1. bare (-111) surface of monoclinic ZrO2, surface Zr atom (bonded to 6 O, and to O of the adsorbate; 1.1 Å below the adsorbate-free surface's top heavy atom; one of 3 alike) beside reacted Ti(OiPr)4 (split into C9H21O3Ti (on O and Zr) and C3H7O (on Zr)), adsorbed at a surface density of 0.56 × 10¹⁴ per cm²: HSE06 ΔSCF on r2SCAN+rVV10 geometries (remark: its lab check passed, but had no case like this; its calibration, in a metal, may not carry over; other products may be lower; less sure for a transition metal in a compound) Zr 3d5/2 core ionization energy (relative to the vacuum level of the surface with no adsorbate, calibrated using one experimental peak) 186.73 eV